Computed values

rVV10 run on NbW3S6Se2 [Imm2], neutral W vacancy (next to 3 S and 3 Se), 24-atom cell, from the pure elements finished: E_f = 4.36 eV
optB86b-vdW run on MgPb2Se3 [P-3m1], neutral Pb on the Se site (site 4 of 4), 48-atom cell (remark: doubtful: the moment doesn't fit the electron count, so bands are partly filled on this k-mesh) finished: M_tot per cell = 1.747 μB, highest spin moment of any atom = 0.364 μB
HISS run on Ir3Rh [P4/mmm] finished: DOS near EF (about ±0.4 eV) = 0.690 states/eV per atom
AM05 run on Hf4AlC2Se [P-6m2], substitutional Te on the Se site, 1 in 4 finished: DOS near EF (about ±0.4 eV) = 0.251 states/eV per atom
hybrid DFT (HSE06) run on Ti3IrPdIn3 [P-6], Mn substituting for Ti, 1 in 9 finished: highest spin moment of any atom = 4.389 μB
DFT (PBEsol) run on LiMgFeO3 [C2], neutral Fe vacancy, 36-atom cell finished: M_tot per cell = 0.000 μB, highest spin moment of any atom = 3.659 μB
SevenNet-l3i5 (machine-learned potential) run on Mg2CdHf3N6 [P31m] finished: formation enthalpy = -1.22 eV per atom
hybrid DFT (HSE06) run on delafossite YbAgO2, neutral Yb vacancy, 28-atom cell, from the pure elements (remark: doubtful: it includes the strain energy of another functional's geometry) finished: E_f = 10.93 eV
DFT (PBEsol) run on Pd3CuGa2(101) surface [P4/mmm], 11.7 Å film finished: DOS near EF (about ±0.2 eV) = 0.365 states/eV per atom
hybrid DFT (HSE06) run on La9Ga4(101) surface [I4/m], 9.3 Å film (remark: doubtful: it includes the strain energy of another functional's geometry) finished: surface energy γ = 0.85 J/m^2
DFT (r2SCAN) run on FeB4 [P6_3/mmc] finished: DOS near EF (about ±0.2 eV) = 0.277 states/eV per atom, spin polarisation in the vicinity of the Fermi level = -31.66 %, highest spin moment of any atom = 1.329 μB
DFT (r2SCAN) run on Bi2Sb2S3Te3, neutral Bi on the Te site (next to 2 Bi and 1 Sb) in a sheet, 20-atom cell, from the pure elements finished: E_f = 1.09 eV
MACE-MPA-0+D3(BJ) (machine-learned potential) run on ZrTiI4 [Cm] finished: Hill-averaged shear modulus GH = 12.07 GPa, Young's modulus E in the Hill approximation = 30.60 GPa, ν_VRH = 0.268
PBEsol+DMFT run on NbRh [Pmma], substitutional Hf on the Nb site (site 2 of 2), 1 in 12 finished: largest persistent d-electron local moment in the paramagnet = 0.159 μB, highest instantaneous on-site magnetic moment of the d electrons = 1.741 μB
DFT (PBEsol) run on Mg4Pt2Ga3(001) surface [C2/m], 10.9 Å film (remark: doubtful) finished: DOS near EF (about ±0.2 eV) = 0.418 states/eV per atom
r2SCAN+D3(BJ)-ATM+SOC run on SnZnS2 [Cm], 2D sheet, 1 layer (remark: doubtful) finished: E_vac − E_VBM = 6.13 eV
DFT (r2SCAN) run on AgRh5Se8 [I-4m2], neutral Rh vacancy (6-fold site), 28-atom cell, from the pure elements finished: E_f = 2.19 eV
DFT (r2SCAN) run on VHf3NbC5(010) surface [Imm2], 4.5 Å film finished: calculated energy gap = 0.00 eV
hybrid DFT (HSE06) run on RhNiAuIn [F-43m], substitutional Ga on the Au site, 1 in 8 finished: substitution energy = -1.83 eV
r2SCAN+D3(BJ) run on Ga8Te3SeS4 [P1], neutral Se on the Te site (site 1 of 3), 32-atom cell, from the pure elements finished: E_f = -0.60 eV
DFT (LDA) run on In2Se(0001) surface [P6_3/mmc], 5.6 Å film finished: conduction band minimum below the vacuum level = 3.81 eV
r2SCAN+D4 run on La5Ag4Al [P4/mmm], substitutional Tl on the Al site, 1 in 4 finished: DOS near EF (about ±0.4 eV) = 0.935 states/eV per atom
DFT (PBEsol) run on NaLa2TlS4 [P2/m] finished: formation enthalpy = -1.67 eV per atom
r2SCAN+rVV10 run on Ti2SiSb3 [P-4m2], substitutional Cd on the Sb site (9-fold site), 1 in 12 (remark: doubtful: it includes the strain energy of another functional's geometry) finished: substitution energy = 1.19 eV
r2SCAN+SOC run on LaAg2Zn(11-20) surface [R-3m], 4.6 Å film (remark: doubtful: it includes the strain energy of another functional's geometry) finished: surface energy γ = 0.94 J/m^2
BEEF-vdW run on InGaTe3 [Cmc2_1] finished: V/N = 35.3 Å³ per atom
AM05 run on Co5Cu2(100) surface [Immm], 4.9 Å film finished: net spin moment = 1.24 μB per atom
HSE03 run on Sc2RuSn(110) surface [P4/mmm], 4.5 Å film (remark: doubtful: it includes the strain energy of another functional's geometry) finished: surface energy γ = 1.38 J/m^2
DFT (PBEsol) run on Ni8Al [I4/mmm] finished: DOS near EF (about ±0.2 eV) = 1.345 states/eV per atom, spin polarisation in the vicinity of the Fermi level = -55.62 %, Hill-averaged shear modulus GH = 100.3 GPa, Young's modulus E in the Hill approximation = 261.1 GPa, C11 = 385.0 GPa, C12 = 92.71 GPa
hybrid DFT (HSE06) run on NbV5W4(110) surface [P4/mmm], 6.5 Å film finished: calculated energy gap = 0.00 eV
hybrid DFT (HSE06) run on InGaNAs(010) surface [Cm], 7.4 Å film (remark: doubtful: it includes the strain energy of another functional's geometry) finished: surface energy γ = 0.22 J/m^2
hybrid DFT (HSE06) run on NbCu2Zn3 [P4/mmm] (remark: doubtful: it includes the strain energy of another functional's geometry) finished: formation enthalpy = -0.11 eV per atom